Calculations on a neutral Sn vacancy in SnTe in P-3m1 (36-atom cell) with r2SCAN yield an electronic density of states near the Fermi level (within about 0.4 eV) of 0.219 states/eV per atom.